First-principles data

Pt3Ag5 [R-3m] | HISS | volume 16.4 Å³/atom
Hg2SSe [P63mc] | Stillinger-Weber (force field) | volume 26.6 Å³/atom
MgYCo4 [F-43m] | mBEEF | volume 14.3 Å³/atom
SrPb5S6 [C2/m], at 1.5 GPa | HSE06 | volume 26.1 Å³/atom
Ba3P2O2Se6 [P-3m1], +1.5% biaxial strain in the (0001) plane | r2SCAN | volume 28.8 Å³/atom
RbKLi2Se2 [P4mm] | PBEsol+D3(BJ)-ATM | volume 23.3 Å³/atom
WS2O [P6/mmm] | PET-MAD-S 1.6 (machine-learned potential) | volume 22.3 Å³/atom
Pb2MgSnSe4 [P2/m], +2.25% uniaxial strain along [010] | PBEsol | volume 26.1 Å³/atom